r2SCAN meta-GGA run on initially bare Ge(100), with buckled dimers (p(2×2)), then modified (added F: 4.7 per nm²), recoil ejection of F from the surface, kick along the outward normal to the F atom, which has 1 F-Ge bond to the surface and is outermost, 1.28 nm² cell at 0 K finished: length of its F-Ge bond to the surface (before the kick) = 1.76 Å, Bader charge of the kicked F (before the kick) = -0.66 e